At the PET-OMAD-S (machine-learned potential) level, ordered Mg0.5Cd0.5Se in Pmn2_1, no. 31 shows a formation energy of -0.83 eV/atom.